crystal	symmetry	theory	remark	highest optical phonon frequency at Γ [cm⁻¹]
Se2 Te3 Zn5	R3m	PET-MAD-S 1.6+D3(BJ) (machine-learned potential)	without LO-TO splitting	231
I6 Pb1 Sn1	R3	PBE+D3(BJ)	without LO-TO splitting	153
Mo3 Ta1 W1	Cm	PET-OMat-S (machine-learned potential)	without LO-TO splitting	239
O4 Ru1 W1	P-42_1m	PET-OMat-S (machine-learned potential)	without LO-TO splitting	773
Al1 Ga1 P1 Sb1	P3m1	PBE	without LO-TO splitting	405
B1 Ga1 P2	P3m1	PBE	without LO-TO splitting	696
Pd2 Pt3	C2/m	EAM (force field)	without LO-TO splitting	193
C4 Ge1 Si3 Sn2	R3m	MACE-MPA-0 (machine-learned potential)	without LO-TO splitting	742
Ag4 Li2 Mg1 Zn1	R-3m	PBE	without LO-TO splitting	326
Ga1 In1 S1 Se1	Cm	PET-OMAD-S+D3(BJ) (machine-learned potential)	without LO-TO splitting	335
Ce2NAs	R-3m	PET-OMat-S (machine-learned potential)	without LO-TO splitting	264
BaSrHf2O6	I-42m	MACE-MPA-0 (machine-learned potential)	without LO-TO splitting	769
Be3ZnS2Te2	R3m	PBE	without LO-TO splitting	588
C2 Ta1 V1	P4/mmm	SevenNet-l3i5 (machine-learned potential)	without LO-TO splitting	674
Cu3In2AlO6	C2/m	MACE-MPA-0+D3(BJ) (machine-learned potential)	without LO-TO splitting	657
Ba2 Mg1	I4/mcm	MACE-MPA-0 (machine-learned potential)	without LO-TO splitting	129